Calculated properties

Calculations on P_{N} (site 1 of 7) in ZrTi5NbN7 (Cm, No. 8) (1 of 21 replaced) with r²SCAN yield a density of states N(E) averaged over approximately E_F ± 0.4 eV of 0.422 states/eV per atom.